## Si, S-vacancy complex (SSi–VSi), charge -1, spin 1/2, about Cs symmetry, nucleus: Si with 4 Si at 2.36 Å, 4.09 Å from the atom with the most spin, mean of 2 alike
DD-PBE0 on HSE06 geometries results
remark: sensitive to the k-mesh; the isotropic part lacks core polarization
isotropic part of the ²⁹Si hyperfine tensor: -16.7 MHz
anisotropic ²⁹Si hyperfine constant b (A∥ = a + 2b): -1.90 MHz

## thermal ALD of RuSi on Ru/Si-terminated CsCl-type RuSi(110) from Ru(acac)2(CO)2, then SiH3N(CH3)2, doses: 10 Pa for 2 s then 100 Pa for 10 s, with 5 s purges, acac: acetylacetonate
a mean-field microkinetic model on optB88-vdW//rev-vdW-DF2 (worse than guessing on published processes) results
remark: this model missed its lab check; the model has no sink for the precursor's carbon, so any that stays limits growth; saturation is unsure, as dense layers rebuild the surface; no growth of RuSi, with solid SiO2 favoured; that may be false, as this functional puts deposition too far uphill
net Ru gain per ALD cycle at a substrate temperature of 300 °C: 0.00 atoms/nm²
net Si gain per ALD cycle at a substrate temperature of 300 °C: 0.00 atoms/nm²
net Ru gain per ALD cycle at a substrate temperature of 400 °C: 0.00 atoms/nm²
net Si gain per ALD cycle at a substrate temperature of 400 °C: 0.00 atoms/nm²

## SiH₂N(C(CH₃)(NCH(CH₃)₂))(CH(CH₃)₂) adsorbate on the (111) face of copper
rev-vdW-DF2 results
net Bader charge of the adsorbate: -0.01 e
ΔWF on adsorption, 1.41 nm² per adsorbate: -1.09 eV
largest harmonic frequency of the adsorbed species: 3099 cm⁻¹

## gas-phase oxidative addition IrCp(CO) + SiH4 → IrH(SiH3)Cp(CO)
PW6B95-D3(BJ)//ωB97X-D3(BJ) results
remark: the same calculation in ωB97M-V missed its lab check on transition metals' reaction enthalpies; strong spin-orbit coupling is left out
H(products) − H(reactants) at 298 K: -283.1 kJ mol⁻¹

## amorphous InGaZnO_x (In/Ga/Zn molar ratio 4/2/3), O atom (of a hydroxyl; neighbours In at 2.22 Å (which has 6 O), In at 2.29 Å (6 O), In at 2.36 Å (7 O); H at 0.971 Å; 0.97 Å from the defect) at interstitial H (charge +1; as a hydroxyl; nearest metals In at 2.7 Å, Ga at 2.7 Å, In at 2.8 Å, In at 2.8 Å and Ga at 3.2 Å)
LAK ΔSCF on r2SCAN geometries results
remark: a learned potential made the glass; without the cell's charged background, about 0.2 eV higher per unit of positive charge
EB(O 1s) − ⟨EB(O 1s, defect-free film)⟩: 2.13 eV

## WSe₂–MoSe₂–WSe₂ trilayer slab with atomic planes in the sequence AbA BcB AbA, sites lettered from the bottom, anions in capitals, strained to a common lattice
r2SCAN+rVV10 results
remark: not checked against measurements
valence band maximum at the Γ point with respect to the top-surface vacuum level: -5.166 eV
VBM weight on layer 1 from the bottom: 23 %
VBM weight on layer 2 from the bottom: 54 %
VBM weight on layer 3 from the bottom: 23 %
EC(K) − E_vac,top: -3.932 eV
proportion of the conduction-band-edge state localised in layer 1 from the bottom: 0.00 %

## Al₂O₃/GaN(0001) interface, O atom (bonded to 1 H at 0.97 Å and 2 Al at 1.85 to 2.05 Å; bonded to the added H; 3.9 Å into the amorphous Al2O3 from the interface at the N face (000-1) of GaN) at interstitial H (charge +1; 3.5 Å into the amorphous Al2O3 from the interface at the N face (000-1) of GaN) in a stack
hybrid DFT (HSE06) results
remark: one small model of the interface; the glass has partly ordered; includes a wider rearrangement of the stack
O IAO charge (ground state): -0.77 e

## a-Al₂O₃ with 7.2 OH/nm², etch step *Al + *OH + HF(g) + NH3(g) → *Al-F + H2O(g) + NH3(g) (HF turning OH into H2O, with NH3 as the proton's relay), 1.11 nm² cell
transition-state theory on HSE06-D3(BJ)//r2SCAN+rVV10 results
remark: not checked against measurements; a barrierless path may exist; one patch of a glass that a learned potential made; the products lie above the transition state; the surface is metastable, as it has a lower form
log10 of the rate constant (s⁻¹) from the adsorbed state at 25 °C: 6.9
log10 of the rate constant (s⁻¹) from the adsorbed state at 250 °C: 9.3
log10 of the rate constant (s⁻¹) from the adsorbed state at 600 °C: 10.6

## amorphous HfO₂ film on amorphous InGaZnO₄, In atom (bonded to 5 O at 2.07 to 2.21 Å; 2.6 Å from the defect's centre; 4.5 Å into the amorphous InGaZnO4 from the interface) at an O vacancy (charge +2; 5.2 Å into the amorphous InGaZnO4 from the interface) in a stack
HSE06 ΔSCF results
remark: atoms' shifts narrowly missed their lab check; one small model of the interface; includes a wider rearrangement of the stack; atoms move off their sites
In 3d core-level shift (CLS) referenced to the same atom in the defect-free cell: 0.57 eV

## pair of bare Cu(111) and, as its reference, amorphous TiO₂ with 4.1 OH/nm², initial uptake of tetrakis(tert-butoxo)hafnium with no inhibitor, precursor at 10 Pa
transition-state theory on r2SCAN+rVV10 (no better than guessing on published processes) results
remark: this method missed its lab check on sticking probabilities; first steps on ideal surfaces, not a film's selectivity; one patch of a glass that a learned potential made; this approach missed its lab check on selectivity; uptake on TiO2 may be too high
log10 of the Cu(111)/TiO₂ uptake rate ratio at 150 °C: 0.0
log10 of the Cu(111)/TiO₂ uptake rate ratio at 250 °C: -1.0

## gas-phase dissociative electron attachment e⁻ + Co(tBu-dad) → Co + tBu-dad⁻, tBu-dad: 1,4-di-tert-butyl-1,4-diazabutadiene
B2GP-PLYP-D3(BJ)//ωB97X-D3(BJ) results
remark: not checked against measurements; a ground state's spin is unsure
Eth (thermochemical, 0 K): 1.98 eV

## SiC (P6₃mc, #186), double Shockley stacking fault (6,2) on (0001), 4H polytype, Zhdanov numbers counted towards the Si face, under 2% compressive biaxial strain in the plane
LDA on r2SCAN geometries results
electron potential-energy step across the fault, towards the cation face: -0.208 eV

## gas-phase reaction Hf(N(CH3)2)3Cp + SiH3OH → Hf(N(CH3)2)3(OSiH3) + CpH, second reactant: a molecular model of a lone silanol, in its smallest model; surface modeled: silica
transition-state theory with Eckart tunneling on ωB97M-V//ωB97X-D3(BJ) results
remark: not checked against measurements
log10 k_HPL at 100 °C (k in cm³/molecule/s): -22.0
log10 k_HPL at 200 °C (k in cm³/molecule/s): -20.6
log10 k_HPL at 300 °C (k in cm³/molecule/s): -19.7
log10 k_HPL at 400 °C (k in cm³/molecule/s): -19.0

## Cl substitution for Si at the (112)[1-10] symmetric tilt GB in C11b-type MoSi₂, one solute atom per 0.82 nm²
DFT (r2SCAN) results
remark: not checked against measurements
min E_seg vs. substitutional solute in bulk MoSi₂ (E_seg < 0: segregation favored): -1.31 eV

## Ge, substitutional Ru (RuGe), net spin 0 μB at charge 0 and 1 μB at charge -1
HISS results
ΔQ (0/-1): 3.08 amu^½ Å
largest single-atom relaxation between charge states 0 and -1: 0.13 Å

## the aqueous cleavage of the Si-O bond of SiF2-O in the ring SiF2O(SiH2O) (a cluster model of strained SiO2) by HF, 3 further explicit waters, etchant at 1 mol/L, associative path
ωB97M-V/SMD//B3LYP-D4 results
remark: this method missed its lab check
Eel(reactant complex) − Eel(separated reactants): -15.9 kJ mol⁻¹
ΔE_elec of the first intermediate (adduct) vs. separated reactants: -80.3 kJ mol⁻¹
electronic energy of the second transition state relative to the separated reactants (Si-F forms and 2 H transfers): -47.9 kJ/mol
electronic energy of the second intermediate (adduct) relative to the isolated reactants: -112.1 kJ mol⁻¹
electronic energy of INT3 (adduct) relative to the separated reactants: -121.6 kJ mol⁻¹
electronic energy ΔE of the third TS (rupture of the Si–O bond) measured from the isolated reactants: -112.0 kJ mol⁻¹